{"formula": "Sc2AlInN4", "sg": "P2/m", "xc": "DFT (LDA)", "average electron effective mass [m₀]": 0.40}
{"formula": "Al4As3P", "sg": "P-43m", "xc": "DFT (PBE)", "average electron effective mass [m₀]": 0.30}
{"formula": "InAl3As2Sb2", "sg": "Pm", "xc": "DFT (PBEsol)", "average electron effective mass [m₀]": 0.11}
{"formula": "MoTeSe", "sg": "C2/m", "case": "sheet, 2 layers", "xc": "r2SCAN+D3(BJ)", "remark": "doubtful", "average electron effective mass [m₀]": 0.62}
{"formula": "Sn3SiO8", "sg": "C2", "xc": "LAK", "average electron effective mass [m₀]": 0.45}
{"formula": "MoSSe", "case": "freestanding sheet", "xc": "DFT (PBEsol)", "average electron effective mass [m₀]": 0.55}
{"formula": "Bi4Sb2S9", "case": "sheet", "xc": "DFT (PBEsol)", "average electron effective mass [m₀]": 0.15}
{"formula": "Hf2CoCuGe2", "sg": "R3m", "xc": "DFT (PBEsol)", "average electron effective mass [m₀]": 0.48}
{"formula": "ScSnGeSbSe3S2", "sg": "P3m1", "xc": "rVV10", "average electron effective mass [m₀]": 0.57}
{"formula": "Rb2Sn2Cl5Br", "sg": "Cmmm", "xc": "DFT (LDA)", "average electron effective mass [m₀]": 0.10}
{"formula": "LaLuO3", "sg": "P21/m", "xc": "DFT (PBE)", "average electron effective mass [m₀]": 1.48}
{"formula": "Ti2N2ClBr", "sg": "Pmm2", "xc": "DFT (LDA)", "average electron effective mass [m₀]": 0.26}
{"formula": "TiSn2SiO8", "sg": "C2/m", "xc": "optB88-vdW", "remark": "doubtful", "average electron effective mass [m₀]": 1.55}
{"formula": "Cs3P2Br7Cl2", "sg": "Cm", "xc": "DFT (PBEsol)", "remark": "doubtful", "average electron effective mass [m₀]": 0.39}
{"formula": "Rb3KSe2Br12", "sg": "P-4m2", "xc": "PBEsol+D3(BJ)", "average electron effective mass [m₀]": 0.41}
{"formula": "Li2AlGaTe4", "sg": "I-4", "xc": "DFT (PBEsol)", "average electron effective mass [m₀]": 0.49}
{"formula": "InAlGa4As6", "sg": "P3m1", "xc": "DFT (PBEsol)", "remark": "doubtful: the gap is so narrow that the bands may be inverted", "average electron effective mass [m₀]": 0.03}
{"formula": "BiSb3PO4Cl", "sg": "Cm", "xc": "DFT (PBE)", "average electron effective mass [m₀]": 0.32}
{"formula": "LiCuHgI4", "sg": "P222", "xc": "PBE+D3(BJ)", "remark": "doubtful", "average electron effective mass [m₀]": 0.20}
{"formula": "PbBr2", "sg": "P6_3mc", "case": "freestanding sheet, 3L", "xc": "rVV10", "average electron effective mass [m₀]": 0.31}
{"formula": "HfZrSn2O8", "sg": "P-1", "xc": "DFT (PBE)", "average electron effective mass [m₀]": 0.39}
{"formula": "Al3InP2O10", "sg": "P1", "xc": "DFT (r2SCAN)", "average electron effective mass [m₀]": 1.85}
{"formula": "Bi3SbS6", "sg": "Cm", "xc": "GLLB-SC", "average electron effective mass [m₀]": 0.32}
{"formula": "Si2GeO6", "sg": "C222", "xc": "DFT (PBEsol)", "average electron effective mass [m₀]": 0.54}
{"formula": "Sr3Si6N2O12", "sg": "P-3", "xc": "WC", "average electron effective mass [m₀]": 0.46}
{"formula": "Cd2GeSiO6", "sg": "R3", "xc": "DFT (LDA)", "average electron effective mass [m₀]": 0.23}
{"formula": "Si3Ge3N8", "sg": "R-3m", "xc": "DFT (LDA)", "average electron effective mass [m₀]": 0.37}
{"formula": "ScAlO3", "sg": "R-3", "xc": "DFT (PBE)", "average electron effective mass [m₀]": 2.46}
{"formula": "β-GaS", "sg": "P6_3/mmc", "xc": "DFT (LDA)", "average electron effective mass [m₀]": 0.17}
{"formula": "In2SeS", "sg": "P-3m1", "case": "freestanding sheet, number of layers: 1", "xc": "PBE+D3(BJ)", "average electron effective mass [m₀]": 0.21}
{"formula": "InGa3P4", "sg": "Cm", "xc": "WC", "average electron effective mass [m₀]": 0.10}
{"formula": "CdI2-type GeI2", "xc": "rSCAN", "average electron effective mass [m₀]": 0.30}